Computed values

Task: estimate the WC result for L12 AgAu3 (space group Pm-3m).
Answer: lowest optical-branch frequency at the BZ center (negative for an imaginary mode) 108.8 cm⁻¹